DFT results

Q: What does HSE give for Ga4BSb5 (Imm2, orthorhombic) (remark: doubtful: it includes the strain energy of another functional's geometry)?
A: The formation energy is -0.1 eV atom⁻¹.

Task: estimate the GGA-PBEsol result for SnSiC (P-3m1, trigonal).
Answer: formation energy 0.6 eV atom⁻¹

Q: What does r²SCAN+SOC give for HgGe2Sn2Te5 (Imm2, orthorhombic) (remark: doubtful: it includes the strain energy of another functional's geometry)?
A: The formation energy is -0.1 eV atom⁻¹.

Task: estimate the DFT-LDA result for KBiSeTe (R3m, rhombohedral).
Answer: formation energy -0.7 eV atom⁻¹

Task: estimate the r²SCAN+SOC result for Ta3NbV4Al4 (Pmm2).
Answer: formation energy -0.3 eV atom⁻¹

Task: estimate the r²SCAN+D4 result for LiSb3O4F2 (Amm2) (remark: doubtful: it includes the strain energy of another functional's geometry).
Answer: formation energy -1.8 eV atom⁻¹

Task: estimate the GGA-PBEsol result for BaPbF4 (P4/mmm, tetragonal).
Answer: formation energy -3.1 eV atom⁻¹

Task: estimate the optB86b-vdW result for Sn2HfSiO6 (R3, rhombohedral) (remark: doubtful: it includes the strain energy of another functional's geometry).
Answer: formation energy -2.5 eV atom⁻¹